Simulation summary

formula  symmetry  case  functional  remark  surface formation energy [J m⁻²]
GaMnNiRh(110)  No. 216  film 4.2 angstroms in thickness  HSE03  doubtful: it includes the strain energy of another functional's geometry  1.62
Al$_3$Fe$_2$Ir(110)  No. 123  film 8.2 angstroms in thickness  hybrid DFT (HSE06)  doubtful: it includes the strain energy of another functional's geometry  1.49
Zr5Ru4Cu  P4/mmm  (110) surface, 4.6 Å film  DFT (r2SCAN)  -  1.90
HfFeB4  Cmmm  (010) surface, 9.0 Å film  DFT (PBEsol)  -  3.18
Cu$_2$MnZn$_6$(100)  No. 12  film 10.5 angstroms in thickness  r²SCAN+rVV10  not the ground state; doubtful: it includes the strain energy of another functional's geometry  1.48
CsAcS2  R-3m  (11-20) surface, 11.1 Å film  SevenNet-l3i5 (machine-learned potential)  -  0.47
NiRh$_4$Zn(010)  No. 12  film 7.9 angstroms in thickness  r²SCAN+rVV10  -  2.95
GaHgSbTe(11$\bar{2}$0)  No. 160  film 11.1 angstroms in thickness  N12-SX  doubtful: it includes the strain energy of another functional's geometry  0.26
Mg$_4$Rh$_5$Sc(110)  No. 123  film 4.4 angstroms in thickness  hybrid DFT (HSE06)  doubtful: it includes the strain energy of another functional's geometry  1.67
Mo2C  P-31m  (10-10) surface, 13.5 Å film  DFT (r2SCAN)  -  3.15
FTl(010)  No. 59  film 4.4 angstroms in thickness  DFT (PBEsol)  -  0.18
BaGe$_3$Rh(100)  No. 107  film 4.5 angstroms in thickness  DFT (LDA)  doubtful: it includes the strain energy of another functional's geometry  1.09
V4Pd5  I4/mmm  (001) surface, 7.4 Å film  DFT (PBEsol)  -  2.21
ZrNi2Al5  I4/mmm  (100) surface, 6.0 Å film  hybrid DFT (HSE06)  doubtful: it includes the strain energy of another functional's geometry  1.89
Ag$_2$CaGa(10$\bar{1}$0)  No. 166  film 5.2 angstroms in thickness  hybrid DFT (HSE06)  doubtful: it includes the strain energy of another functional's geometry  0.68
ordered Hf$_{1.5}$Zr$_{0.5}$Pd(110)  No. 99  film 9.3 angstroms in thickness  PET-OMAD-S (machine-learned potential)  -  1.80